First-principles data

Q: What does r2SCAN give for Cs_Ba in Ruddlesden-Popper Ba2ZrO4 [I4/mmm] (1 in 10)?
A: The highest spin magnetic moment among all atomic sites is 0.190 μB.

Experiment gives MnGaGe (P4/nmm) an ordered moment of 1.66 μB (Cu2Sb type, for Mn, M(I) site).
Q: What does SOGGA11 give for MnGaGe [P4/nmm]?
A: The N(E) within ~0.4 eV of E_F is 0.664 states/eV per atom, the degree of spin polarisation around E_F is -15.90 % and the highest spin magnetic moment among all atomic sites is 2.142 μB.

Q: What does optPBE-vdW give for HfTi2NbN4 [P4mm]?
A: The N(E) within ~0.4 eV of E_F is 0.424 states/eV per atom.

Q: What does HSE06 give for P_S in Ga2S2Te [I4_1md] (1 in 12) (remark: doubtful)?
A: The calculated width of the largest electronic gap close to E_F is 2.550 eV, the net spin magnetisation per cell is 0.000 μB and the highest spin magnetic moment among all atomic sites is 0.001 μB.

Q: What does PBEsol give for the (0 1 0) surface of Ge5Si [P2_1/m] (8.0 Å film, hydrogen-capped)?
A: The calculated band gap E_g is 1.1 eV.

Task: estimate the r2SCAN result for the (1 0 0) surface of RbK2PtO4 [I-4m2] (15.8 Å film).
Answer: N(E) within ~0.2 eV of E_F 1.448 states/eV per atom

Task: estimate the rev-vdW-DF2 result for Hf4SiC2 [P2_1/m].
Answer: N(E) within ~0.4 eV of E_F 0.412 states/eV per atom

Q: What does r2SCAN give for neutral v_Cu (site 1 of 4) in AgCu3In [P-1] (30-atom cell)?
A: The average outward movement of the atoms coordinating the defect site is -0.035 angstrom and the largest displacement magnitude among host-lattice atoms is 0.139 angstrom.

Task: estimate the r2SCAN+SOC result for neutral v_Nb (site 2 of 6) in Nb14WRh [Cmmm] (32-atom cell).
Answer: N(E) within ~0.4 eV of E_F 1.027 states/eV per atom

Task: estimate the PBEsol result for Nb_Ta (site 1 of 2) in Ta2WMoC4 [P3m1] (1 in 8).
Answer: substitution energy E_sub 0.1 eV

Q: What does HSE06 give for the (0 1 0) surface of CoIn2 [Fddd] (4.7 Å film)?
A: The N(E) within ~0.2 eV of E_F is 0.280 states/eV per atom, the degree of spin polarisation around E_F is 10.72 % and the highest spin magnetic moment among all atomic sites is 1.917 μB.

Task: estimate the PBE0-1/3 result for Al2Se2S [P1] (remark: doubtful: it includes the strain energy of another functional's geometry).
Answer: ΔH_mix relative to Al2S3 (Imm2) and Al2Se3 (Imm2) 4.866 meV/atom

Task: estimate the r2SCAN result for the (100) surface of Hg3SSe2 [Cmc21] (19.2 Å film).
Answer: E_surf 0.2 J/m^2

Task: estimate the PBEsol+D3(BJ) result for the (0 1 0) surface of CsK2Br3 [Immm] (10.3 Å film).
Answer: electron affinity (EA) 1.6 eV

Task: estimate the r2SCAN+rVV10 result for the (1 1 0) surface of Ti5WCo4 [P4/mmm] (6.4 Å film).
Answer: work function φ 4.5 eV

Task: estimate the HSE06 result for Pt2B [Fddd].
Answer: N(E) within ~0.4 eV of E_F 0.223 states/eV per atom